DFT results

clean Cu(100) surface, recoil ejection of Cu from the surface, outermost Cu with 8 Cu–Cu bonds to the surface, kicked 50° from the outward normal at a random open azimuth, 1.01 nm² cell, 0 K by DFT (r2SCAN) (remark: this method missed its lab check on differences between elements' cohesive energies) => E_removal (neutral Cu to infinite separation, unrelaxed) 4.54 eV
hexagonal NbSi2 (niobium disilicide) (space group P6_222, #180), Cu(i) migration by PBEsol on r2SCAN geometries (remark: not checked against measurements) => migration barrier Em (∥ [100]) 1.51 eV, barrier to long-range 3D migration 1.85 eV, solution energy at the highest saddle point, relative to bulk Cu 3.70 eV
rutile stannic oxide (space group P4_2/mnm, #136), As(O) center, charge state +3, off-site As (interstitial–vacancy-like), free-carrier scattering neglected, defect concentration 1×10²⁰ cm⁻³ by PBEsol (partly with r2SCAN force constants) + T-matrix and Boltzmann transport (remark: the same calculation in r2SCAN missed its lab check on dopants that give free carriers; the defect's scattering is probably a little low) => lattice thermal conductivity perpendicular to the c axis at 300 K 15.0 W m⁻¹ K⁻¹, phonon thermal conductivity parallel to the c-axis at T = 300 K 22.2 W m⁻¹ K⁻¹
atomic H adsorbed on Co/Si-terminated CoSi(100) precovered with 1.9 (Cp) per nm², 1.56 nm² cell by RPBE//rev-vdW-DF2 (remark: the same calculation in rev-vdW-DF2 missed its lab check on clean surfaces) => ΔEf (vs. H2(g)) -0.11 eV
product complex of the gas-phase protolysis Ru(CH3)Cp(CO)2 + CH3OH → Ru(CH3O)(CH3)(CO)2 + CpH, 2S+1 = 1 by ωB97X-D3(BJ) => molar entropy at 298 K and 1 bar referenced to the isolated reactants -147.7 J/(mol K), net Hirshfeld charge on the first reactant moiety 0.20 e
W(110) with 7.1 F atoms per nm² coadsorbed with a pre-existing (2×1) half monolayer of O in three-fold hollow sites, reaction F(g) → F(surface), 1.13 nm² surface cell by r2SCAN+rVV10 (remark: this method missed its lab check; a rebuilt layer, which a real surface needn't reach) => average reaction energy from zero to this coverage -4.80 eV
the aqueous cleavage of the Zr-O bond of Zr(OH)3-OZr(OH)3 (a cluster model of ZrO2) by oxalic acid, 3 further explicit waters, etchant at 1 mol/L, a path on which the metal first binds the new group by ωB97M-V/SMD//B3LYP-D4 (remark: this method missed its lab check; the metal has fewer neighbors than in many solids, so may react far more easily than its film; the metal may hold too few waters; ωB97M-V's barriers on metals are below measured ones; forms with a further bridge, which can be much lower, were left out) => gas-phase electronic component of the free-energy barrier at 25 °C -60.2 kJ mol⁻¹, continuum solvation correction ΔΔG_solv to the free-energy barrier at 25 °C 109.6 kJ mol⁻¹, zero-point component ΔE_ZPE of the Gibbs activation energy at 25 °C -4.4 kJ mol⁻¹, thermal contribution to the activation enthalpy (excluding zero-point energy) at 25 °C -2.7 kJ mol⁻¹, -TΔS term in the Gibbs free energy barrier at 25 °C 8.1 kJ mol⁻¹
theta-aluminum oxide, Au(i) center, at the lowest point of the migration energy curve by hybrid DFT (HSE06) (remark: a rival form or path lies close; not checked against measurements) => charge-state +1 relaxation volume, Fermi level pinned to the valence band edge 20.1 Å³, relaxation volume for q = +1, EF at the CBM 27.3 Å³
diamond cubic silicon (space group Fd-3m, #227), nearest-neighbor Ga(Si)–Ni(i) pair, charge 0, spin 1/2, about Cs symmetry, nucleus: Si with 4 Si at 2.36 Å, 5.88 Å from the atom with the most spin, mean of 2 alike by DD-PBE0 on HSE06 geometries (remark: the isotropic part lacks core polarization) => ²⁹Si Fermi contact term -9.18 MHz, anisotropic HF interaction constant b for ²⁹Si (defined by A∥ = a + 2b) -2.57 MHz
amorphous SiOCN with 11% H (modelled as Si40O40N18C10H14), reaction Si-N + HBr → Si-Br + H-N of one molecule with one Si-N bond, at one 1.74 Å bond picked as typical, with the attacked Si bonded to 3 O and 1 N, and the leaving N to 1 H and 2 Si at angles of 107° and 139° to the bond by r2SCAN+rVV10 (remark: the glass is a bond-switching model) => zero-point vibrational energy correction for the pre-reactive complex with respect to the separated molecule and glass 0.05 eV
interstitial Cl in amorphous Ga-Zn oxide (Ga:Zn = 5:1) by HSE06 (relaxed in HSE06) (remark: a learned potential made the glass; not checked against measurements; a lower hop is often missed; one hop doesn't show how mobile it is) => standard deviation across sites of the lowest single-hop activation energy of Cl, charge -1 0.51 eV
adsorbate-free β-Si3N4(0001), C atom (bonded to H and 2 C, and to Si of the surface) of intact adsorbed hexafluoroacetylacetone (enol), 0.67 nm⁻² coverage by r2SCAN on r2SCAN+rVV10 geometries (remark: the surface is metastable, as it has a lower form; at best metastable, as a reacted form is lower) => ground-state Bader charge of C -0.66 e, Bader charge of C with the core hole (hole charge included) -1.25 e, extra electrons in the adsorbate's Bader volumes with the core hole relative to the ground state (overestimate of charge transfer) 0.45
α-cristobalite SiO2(101) at a hydroxyl coverage of 4.9 nm⁻² (one OH per silanol Si), reaction O-GaEt2* + H2O2 → O-GaEt(OEt)* + H2O (oxidant's insertion; following O-H* + GaEt3 → O-GaEt2* + C2H6; the grafted Ga is bonded to one O and one OH of the surface), 1.63 nm² supercell by HSE06-D3(BJ)//r2SCAN+rVV10 (remark: not checked against measurements; a higher saddle may lie on the way; the saddle covers only a later part of the step; the saddle covers only part of the step) => reverse barrier from the adsorbed products 0.13 eV
amorphous-phase Hf2Si2O5N2, one Ar atom, at one cell's bottleneck, in a ring of 1 Hf, 5 Si, 4 N and 2 O atoms, centred 2.06 Å from the nearest atom of the undisturbed glass, closest contact Ar to O 2.43 Å by r2SCAN+rVV10 (remark: a learned potential made the glass) => hop distance over the barrier 4.1 angstrom, largest net host-atom displacement for the hop across the barrier 0.7 angstrom, migration energy Em for that individual jump from its shallower side, computed with coarser settings 1.19 eV, single-hop migration barrier from the deeper site (coarser settings) 2.01 eV
amorphous InGaZnO4, reaction Ga-O + CH3OH → Ga-OCH3 + H-O of one molecule with one Ga-O bond, at one 1.86 Å bond picked as typical, with the attacked Ga bonded to 5 O, and the leaving O to 2 Ga, 1 In and 1 Zn at angles of 91°, 100° and 158° to the bond, before the molecule comes by r2SCAN+rVV10 (remark: a learned potential made the glass) => QTAIM charge of the attacked Ga center 1.92 e, Bader effective charge of the departing O atom -1.32 e
(110) surface of CuCl, ligand transfer Cl* + BBr3 → Br* + BClBr2, which hands Br to a top Cu atom (originally bonded to 3 Cl), 1.60 nm² surface cell by ωB97M-V//r2SCAN+rVV10 (remark: not checked against measurements; the ligand ends on another atom; the whole slab distorted, so it may not be the real surface) => ΔE_rxn (separated reactants → separated products) -0.24 eV
metathesis reaction InH2(CH3) + BH3 → InH3 + BH2CH3 in the gas phase by ωB97X-D3(BJ) => ΔSr(T = 298 K, P = 1 bar) -4.5 J/(mol K), ΔZPE of reaction -0.6 kJ mol⁻¹
polar-oriented Al0.25Ga0.75N with Si3N4 overlayers, Si atom (bonded to 3 N at 1.76 to 1.86 Å and 1 Si at 2.48 Å; 1.8 Å from the defect's centre; 4.7 Å into the amorphous Si3N4 from the interface at the metal face (0001) of Al0.25Ga0.75N) at an N vacancy (charge -1; 5.3 Å into the amorphous Si3N4 from the interface at the N face (000-1) of Al0.25Ga0.75N) in a stack by r2SCAN ΔSCF on HSE06 geometries (remark: atoms' shifts narrowly missed their lab check; one small model of the interface; the frozen core made Si's shifts 12% too large in test molecules) => Si 2p binding energy shift with respect to the same atom without the defect -2.11 eV
Al(CH3CH(CH2)CH3)3I* on D0₂₃-ZrAl3(110) (Al-terminated) by rev-vdW-DF2 (remark: an adsorbate has partly split) => d_min(I–Al), adsorbate I to surface Al 2.85 angstrom, longest Al–C bond in the adsorbed species 2.02 angstrom, d_max(C-C) within the adsorbate 1.54 angstrom, d(Al–I) in the adsorbate 3.08 angstrom
(110) surface of MgF2, ligand transfer F* + SiHCl(CH3)2 → H* + SiFCl(CH3)2, which hands H to a top Mg atom (originally bonded to 5 F), 1.58 nm² surface cell by HSE06-D3(BJ)//r2SCAN+rVV10 (remark: r2SCAN+rVV10 missed its lab check on barriers; a lower path may exist; the barrier may be largely the molecule's release from another site) => ΔE‡ relative to the adsorbed state 1.64 eV, ETS relative to the separated reactants 0.57 eV, backward barrier from an intermediate 0.06 eV
Ta2O5 (amorphous, 4.7 surface OH per nm²), Al atom (in C3H8AlO2; bonded to 2 O, and to 2 O of the surface) of the adsorbed product of the step O-AlMe(OiPr)* + H2O → O-Al(OH)(OiPr)* + CH4 (earlier: AlMe2(OiPr) monomer binds at O-H and loses Me as CH4), 0.79 nm⁻² coverage by HSE06 ΔSCF on r2SCAN+rVV10 geometries (remark: its lab check passed, but had no case like this; one small patch, and a learned potential made the glass; the surface is metastable, as it has a lower form; its calibration, in a metal, may not carry over; the product may have lower forms) => Al 2p3/2 BE (vs. E_vac of the adsorbate-free surface, one-point calibration to experiment) 78.56 eV
monoclinic hafnia (space group P2_1/c, #14), nearest-neighbor Al(Hf)–S(O) pair, q = -1, 4-fold coordinated O site, host O–Hf bond lengths 2.14–2.25 Å by DFT (r2SCAN) (remark: such values missed their lab check) => O 1s binding energy shift relative to defect-free bulk in the initial-state approximation (single atom 2.1 Å from the defect centre) -0.37 eV, O 1s binding energy shift relative to defect-free bulk in the initial-state approximation (single atom 2.3 Å from the defect centre) -0.29 eV, O 1s binding energy shift relative to defect-free bulk in the initial-state approximation (single atom 2.4 Å from the defect centre) -0.37 eV, O 1s binding energy shift relative to defect-free bulk in the initial-state approximation (single atom 2.5 Å from the defect centre) -0.65 eV, O 1s binding energy shift relative to defect-free bulk in the initial-state approximation (single atom 2.6 Å from the defect centre) -1.01 eV, O 1s binding energy shift relative to defect-free bulk in the initial-state approximation (single atom 2.9 Å from the defect centre) -0.25 eV
Mo_W defect in freestanding single-layer 2H-WS2 at +4% biaxial strain by r2SCAN+rVV10 (remark: a lower bound, as the guest's own compounds aren't counted; not checked against measurements) => defect formation energy in the neutral charge state, W-rich limit, bulk bcc Mo as the Mo reservoir -0.28 eV, defect formation energy in the neutral charge state, S-rich limit, bulk bcc Mo as the Mo reservoir -2.67 eV
antipolar orthorhombic (Pbca) ZrO2 with Sc on 6.25% of the cation sites and Mo on 3.12% of the cation sites, stress-free, one quasi-random Zr29Sc2MoO64 cell by DFT (r2SCAN) (remark: not checked against measurements) => pseudocubic lattice parameter, shortest axis 5.034 angstrom, middle pseudocubic lattice parameter 5.090 angstrom, longest pseudocubic lattice constant 5.258 angstrom
clean Mo(110) surface, C atom (in C8H20N2Si; bonded to 2 H, N and C; C-N 1.49 Å, C-C 1.52 Å) of reacted SiH2(NEt2)2 (split into C8H21N2Si (on Mo) and H (on Mo)), 0.65 nm⁻² coverage by r2SCAN ΔSCF on r2SCAN+rVV10 geometries (remark: its lab check passed, but had no case like this; other products may be lower) => BE(C 1s) relative to the Fermi edge with single-line experimental calibration 285.91 eV
a-In-Zn-O (cation ratio In:Zn = 2:1), O atom (of a hydroxyl; neighbours Zn at 1.96 Å (which has 4 O), In at 2.30 Å (6 O), In at 2.30 Å (5 O); H at 0.975 Å; 0.98 Å from the defect) at interstitial H (charge +1; as a hydroxyl; nearest metals In at 2.6 Å, Zn at 2.6 Å, In at 2.7 Å, In at 2.7 Å and In at 3.0 Å) by DFT (r2SCAN) (remark: not checked against measurements; a learned potential made the glass; includes a lasting rearrangement of the glass; without the cell's charged background, about 0.2 eV higher per unit of positive charge; with the core hole its sign may differ) => initial-state chemical shift of the O 1s binding energy from its mean in the defect-free film 1.12 eV, defect-induced initial-state shift in the O 1s binding energy of the same atom 0.93 eV
amorphous mixed oxide of indium, gallium and zinc in the atomic proportions 2:3:1, Ga atom (bonded to 5 O; 3.88 Å from the defect) at interstitial H (charge -1; as H on metal; nearest metals Ga at 1.7 Å, Zn at 1.7 Å, Ga at 2.5 Å, In at 3.5 Å and In at 3.6 Å) by LAK on r2SCAN geometries (remark: such values missed their lab check; a learned potential made the glass; usually not the lowest form at this charge; includes a lasting rearrangement of the glass) => ⁷¹Ga quadrupolar coupling constant C_Q 24.4 MHz
Pca2₁ HfO2 with Sc on 6.25% and P on 6.25% of the cation sites, zero external stress, single Hf28Sc2P2O64 SQS cell, lowest-lying free (unconstrained) switching path found, 32-f.u. cell by r2SCAN+rVV10 => volume per cation at the transition state 33.17 Å³, computed Eg (at the transition state) 4.52 eV
amorphous In-Ga oxide (In:Ga = 2:1), O atom (neighbours Ga at 1.93 Å (which has 6 O), Ga at 2.02 Å (5 O), In at 2.22 Å (6 O), In at 2.23 Å (6 O); 3.0 Å from the defect) at an O vacancy (charge +2; the missing O was bonded to 2 In and 1 Ga; nearest metals Ga at 2.0 Å, In at 2.2 Å, In at 2.6 Å, In at 3.0 Å and Ga at 3.4 Å) by HSE06 ΔSCF on r2SCAN geometries (remark: not checked against measurements; a learned potential made the glass; without the cell's charged background, about 0.2 eV higher per unit of positive charge) => ΔBE(O 1s) relative to the O mean in the defect-free film -0.06 eV
reaction of TaI5 with CH3CH2OH to form Ta(CH3CH2O)I4 and HI in the gas phase by PW6B95-D3(BJ)//ωB97X-D3(BJ) (remark: the same calculation in ωB97M-V missed its lab check on transition metals' reaction enthalpies) => enthalpy change of the reaction at 298 K -49.0 kJ mol⁻¹
orthorhombic Ni2Si (dinickel silicide) (space group Pnma, #62), unsupported (100) film with a thickness of 1.23 nm, made, atomic layers: 30, termination: Ni on both faces, as-cut spacing to next Ni layer: 0.63 Å, temperature: 300 K, transport direction: [001] by PBEsol on rescaled r2SCAN geometries (remark: not checked against measurements) => ballistic Landauer conductance per width 5.63 G₀/nm, ballistic Landauer conductance per cross-sectional area G/A 0.354 ×10¹⁵ S/m², bulk-normalized ballistic conductance per area 0.578, conductivity relative to bulk at the same constant relaxation time 0.344
hydroxylated wurtzite ZnO(0001) surface with 5.6 OH per nm² in bridge sites, C atom (in C2H5; bonded to 3 H and C) of reacted ZnEt2 (split into C2H5Zn (on O) and C2H5 (on Zn)), 0.92 nm⁻² coverage by PBEsol ΔSCF on r2SCAN+rVV10 geometries (remark: its lab check passed, but had no case like this; the slab has an unscreened polarization field; the slab's own field lowers the top's lines by roughly 0.2 eV against the substrate's; other products may be lower) => C 1s BE (vs. E_vac of the adsorbate-free surface, one-point calibration to experiment) 287.72 eV